formula  method  remark  result
single Co adatom on monolayer h-BN under 3% of biaxial tension  transition-state theory on r2SCAN+rVV10  this method missed its lab check on barriers  rate per path of hopping in the easiest direction (25 °C) 9.2e+09 s⁻¹; rate per path of hopping in the easiest direction (100 °C) 3e+10 s⁻¹; rate per path of hopping in the easiest direction (250 °C) 1.2e+11 s⁻¹
isolated Mo adatom on Cu(111) whose top layer contains Cr at a fraction of 1/4  transition-state theory on r2SCAN+rVV10 with PBEsol's prefactor  not checked against measurements; functionals disagree on its spin; the added element's arrangement is assumed; only a scale, as the barrier is under 3 kT  rate per path of hopping in the easiest direction (400 °C) 1.7e+11 s⁻¹
isolated Ni adatom on Ti(0001) under 1.5% biaxial tensile strain  transition-state theory on r2SCAN+rVV10  not checked against measurements; the adatom is metastable, as it's lower once it enters or rearranges the surface; the saddle is unconfirmed; the prefactor is assumed, and may be tenfold off  rate per path of hopping in the easiest direction (25 °C) 5.6e+10 s⁻¹; rate per path of hopping in the easiest direction (100 °C) 1.8e+11 s⁻¹
a single Cl adatom on bare NiAl(110)  transition-state theory on RPBE with r2SCAN+rVV10's prefactor  the same calculation in r2SCAN+rVV10 missed its lab check on barriers; only a scale, as the barrier is under 3 kT  rate per path of hopping in the easiest direction (25 °C) 4.3e+11 s⁻¹; rate per path of hopping in the easiest direction (100 °C) 6.1e+11 s⁻¹; rate per path of hopping in the easiest direction (250 °C) 9.2e+11 s⁻¹; rate per path of hopping in the easiest direction (400 °C) 1.1e+12 s⁻¹
single Zn adatom on a WSe2 monolayer  transition-state theory on r2SCAN+rVV10  this method missed its lab check on barriers; only a scale, as the barrier is under 3 kT  rate per path of hopping in the easiest direction (25 °C) 2.6e+11 s⁻¹; rate per path of hopping in the easiest direction (100 °C) 3e+11 s⁻¹; rate per path of hopping in the easiest direction (250 °C) 3.7e+11 s⁻¹; rate per path of hopping in the easiest direction (400 °C) 4.1e+11 s⁻¹
a single Zr adatom on Al(111)  transition-state theory on RPBE with r2SCAN+rVV10's prefactor  the same calculation in r2SCAN+rVV10 missed its lab check on barriers; only a scale, as the barrier is under 3 kT  rate per path of hopping in the easiest direction (100 °C) 9.9e+10 s⁻¹; rate per path of hopping in the easiest direction (250 °C) 2.2e+11 s⁻¹; rate per path of hopping in the easiest direction (400 °C) 3.4e+11 s⁻¹
isolated Pt adatom on W(110) under 1.5% biaxial tensile strain  transition-state theory on r2SCAN+rVV10  not checked against measurements  rate per path of hopping in the easiest direction (25 °C) 17 s⁻¹; rate per path of hopping in the easiest direction (100 °C) 2200 s⁻¹; rate per path of hopping in the easiest direction (250 °C) 540000 s⁻¹; rate per path of hopping in the easiest direction (400 °C) 1.1e+07 s⁻¹
a single Ir adatom on Os(0001)  transition-state theory on r2SCAN+rVV10  this method missed its lab check on barriers  rate per path of hopping in the easiest direction (25 °C) 5.4 s⁻¹; rate per path of hopping in the easiest direction (100 °C) 1200 s⁻¹; rate per path of hopping in the easiest direction (250 °C) 600000 s⁻¹; rate per path of hopping in the easiest direction (400 °C) 1.9e+07 s⁻¹
Cl/1T-ZrS2 monolayer (single adatom)  transition-state theory on PBEsol  the same calculation in r2SCAN+rVV10 missed its lab check on barriers; the prefactor is assumed, and may be tenfold off  rate per path of hopping in the easiest direction (25 °C) 850000 s⁻¹; rate per path of hopping in the easiest direction (100 °C) 2.6e+07 s⁻¹; rate per path of hopping in the easiest direction (250 °C) 1.3e+09 s⁻¹; rate per path of hopping in the easiest direction (400 °C) 1.3e+10 s⁻¹
single Mn atom adsorbed on clean ZrN(100)  transition-state theory on rev-vdW-DF2 with r2SCAN+rVV10's prefactor  the same calculation in r2SCAN+rVV10 missed its lab check on barriers; the program warned about an electronic state  rate per path of hopping in the easiest direction (25 °C) 390 s⁻¹; rate per path of hopping in the easiest direction (100 °C) 41000 s⁻¹; rate per path of hopping in the easiest direction (250 °C) 8.3e+06 s⁻¹; rate per path of hopping in the easiest direction (400 °C) 1.6e+08 s⁻¹
a single Bi adatom on Pd(100)  transition-state theory on RPBE with PBEsol's prefactor  the same calculation in r2SCAN+rVV10 missed its lab check on barriers; the program warned about an electronic state; the slab's magnetism may be an artefact  rate per path of hopping in the easiest direction (25 °C) 0.00056 s⁻¹; rate per path of hopping in the easiest direction (100 °C) 0.76 s⁻¹; rate per path of hopping in the easiest direction (250 °C) 2800 s⁻¹; rate per path of hopping in the easiest direction (400 °C) 260000 s⁻¹
single Mg adatom on the Rh(100) surface  transition-state theory on r2SCAN+rVV10  this method missed its lab check on barriers; the program warned about an electronic state  rate per path of hopping in the easiest direction (25 °C) 3900 s⁻¹; rate per path of hopping in the easiest direction (100 °C) 260000 s⁻¹; rate per path of hopping in the easiest direction (250 °C) 3.2e+07 s⁻¹; rate per path of hopping in the easiest direction (400 °C) 4.5e+08 s⁻¹